DFT results

TiCr2TaC2 (P63/mmc) by PET-OMat-S (machine-learned potential) (remark: without LO-TO splitting) => highest zone-center phonon frequency 647 cm-1